H$_{4}$Hg$_{2}$N$_{2}$BrCl (space group Pmm2)
functional: HSE06+D3
calculated electronic band gap: 3.57 eV

FePSe (space group P2$_{1}$/c), (001) surface, 10.6 Å slab
functional: DFT-LDA
remark: doubtful: the gap is so narrow that the bands may be crossed or inverted
calculated electronic band gap: 0.03 eV

CoAl2Si2 (space group C2/m)
functional: HISS
calculated electronic band gap: 0.00 eV

1T-vanadium disulfide
functional: HSE06+D3(BJ)
remark: doubtful
calculated electronic band gap: 0.42 eV